Computed values

Task: estimate the PBEsol result for a (100)-oriented surface of As₂CaPd₂ (space group I4/mmm) (thickness t = 8.6 Å).
Answer: surface energy 0.9 J/m2